DFT-PBE gives the (001) facet of LuNbO4 (P21) (5.3 Å slab) an average nearest-neighbour interatomic distance of 2.015 Å, a z_max − z_min of the slab's atomic positions of 4.293 Å and a shortest nearest-neighbor distance of 1.940 Å. DFT-PBE gives the (100) facet of CoNiSi2 (Pmn21) (4.8 Å slab) a density of states within about 0.2 eV of the Fermi energy of 0.594 states/eV per atom. PW91 predicts that TaWMo2P4 (Pmm2) (at a (001) biaxial strain of -0.8%, indices referred to the ordered structure's axes) has a density of states within about 0.4 eV of the Fermi energy of 0.381 states/eV per atom. DFT-r2SCAN predicts that the (11-20) surface of TiW2CN2 (P-6m2) (7.2 Å film) has a work function of 4.46 eV. rVV10 predicts that an isolated sheet of H2CrO2 (Cmc21) (number of layers: 2) (remark: not the ground state) has an ionization potential of 2.79 eV. Experiment gives NiSi (Pnma) a work function of 4.84 eV. revPBE gives the (100) facet of B31 NiSi (7.7 Å slab) a work function of 4.55 eV. PET-OMAD-S (machine-learned potential) gives the (11-20) facet of ordered In0.4Ga0.6As0.8Sb0.2 (R3m) (6.3 Å slab) a surface energy σ of 0.55 J/m2. WC gives Hf2TiNb3N6 (P3m1) a density of states within about 0.4 eV of the Fermi energy of 0.325 states/eV per atom.